DFT results

| formula | system | method | remark | result |
|---|---|---|---|---|
| GeS₂ in the amorphous state | one Cl2 molecule, at one cell's lowest site, centred 2.84 Å from the nearest atom of the undisturbed glass, closest contact Cl to S 2.61 Å, at rest | r2SCAN+rVV10 | a learned potential made the glass; for the intact gas, which may also react with the glass | harmonic vibrational frequency of the guest's highest mode with the glass atoms frozen 350 cm-1; rigid-host harmonic frequency ω of guest mode 2 (in descending order of frequency) 160 cm-1; ω_harm of the guest (3rd highest mode, fixed host) 150 cm-1; 4th highest harmonic vibrational wavenumber of the guest in the rigid glass 110 cm-1; 5th highest harmonic vibrational wavenumber of the guest in the rigid glass 90 cm-1; 6th highest harmonic vibrational wavenumber of the guest in the rigid glass 70 cm-1 |
| SnO₂ in the amorphous state | one H2 molecule, at one cell's bottleneck, in a ring of 4 Sn and 4 O atoms, centred 1.6 Å from the nearest atom of the undisturbed glass, closest contact H to O 1.79 Å, at the transition state | r2SCAN+rVV10 | a learned potential made the glass; for the intact gas, which may also react with the glass | harmonic vibrational frequency of the guest's highest mode with the glass atoms frozen 4120 cm-1; rigid-host harmonic frequency ω of guest mode 2 (in descending order of frequency) 1410 cm-1; ω_harm of the guest (3rd highest mode, fixed host) 1030 cm-1; 4th highest harmonic vibrational wavenumber of the guest in the rigid glass 900 cm-1; 5th highest harmonic vibrational wavenumber of the guest in the rigid glass 370 cm-1 |
| GeSe₂ in the amorphous state | one NH3 molecule, at one cell's lowest site, centred 2.62 Å from the nearest atom of the undisturbed glass, closest contact N to Ge 2.25 Å, at rest | r2SCAN+rVV10 | a learned potential made the glass | harmonic vibrational frequency of the guest's highest mode with the glass atoms frozen 3460 cm-1; rigid-host harmonic frequency ω of guest mode 2 (in descending order of frequency) 3400 cm-1; ω_harm of the guest (3rd highest mode, fixed host) 3290 cm-1; 4th highest harmonic vibrational wavenumber of the guest in the rigid glass 1600 cm-1; 5th highest harmonic vibrational wavenumber of the guest in the rigid glass 1570 cm-1; 6th highest harmonic vibrational wavenumber of the guest in the rigid glass 1250 cm-1 |